r²SCAN+rVV10 predicts that Cs2AgBr3Cl [Amm2] has a Cs 5p orbital occupancy per atom of 6.0, a centre of gravity of the occupied Cs 5p states with respect to the top of the valence band of -7.06 eV, an Ag 4d orbital occupancy per atom of 9.6, a centre of gravity of the occupied Ag 4d states with respect to the top of the valence band of -3.70 eV, a Br 4p orbital occupancy per atom of 5.6 and a centre of gravity of the occupied Br 4p states with respect to the top of the valence band of -1.69 eV.
r²SCAN predicts that LaCuGe2 [Cmcm] has an ε2^inter(3 eV) of 14 and an ε2^inter(5 eV) of 8.5.
r²SCAN gives ordered Zr0.75Ti0.25O2 [I-42m] an electric field gradient Vzz at Ti of 4.60 ×10²¹ V/m², an asymmetry parameter η of the Ti EFG tensor of 0.00, an absolute value of eQV_zz/h at the titanium nucleus of 27.5 MHz and a highest-frequency Ti NQR line of 5.88 MHz.
r²SCAN predicts that IrTaO4 [I4_1md] has a mh (∥ ab) of 1.4 m₀ and an effective mass of holes in the c direction of 1.2 m₀.
r²SCAN predicts that CaNb3S6 [P6_322] has an ε2^inter(0.5 eV) of 0.18, an ε2^inter(0.75 eV) of 0.00, an ε2^inter(1 eV) of 0.00, an ε2^inter(1.25 eV) of 0.00, an ε2^inter(1.5 eV) of 0.15 and an ε2^inter(2 eV) of 1.6.
r²SCAN predicts that K3ScMo3O12 [Pca2_1] has an electric field gradient Vzz at Sc of -1.06 ×10²¹ V/m², an asymmetry parameter η of the Sc EFG tensor of 0.44, an absolute value of eQV_zz/h at the scandium nucleus of 5.66 MHz and a highest-frequency Sc NQR line of 1.19 MHz.
r²SCAN gives double perovskite Sr2SmBiO6 a minimum Bi–O interatomic distance of 2.10 Å, a minimum Sm–O interatomic distance of 2.30 Å and a minimum Sr–O interatomic distance of 2.51 Å.
r²SCAN predicts that Ca2Pd3Al9 [Cmcm] has a Pd 4d orbital occupancy per atom of 9.3, an occupied Pd 4d band centre relative to EF of -4.38 eV, an Al 3p orbital occupancy per atom of 2.3 and an occupied Al 3p band centre relative to EF of -3.48 eV.